[LAK on r²SCAN geometries] amorphous InGaZnO4, Ga atom (bonded to 4 O; 2.33 Å from the defect) at interstitial H (charge +1; as a hydroxyl; nearest metals Ga at 2.3 Å, Zn at 2.5 Å, Zn at 2.5 Å, In at 2.6 Å and Zn at 2.7 Å) (remark: such values missed their lab check; a learned potential made the glass): C_Q(⁷¹Ga) = 13.5 MHz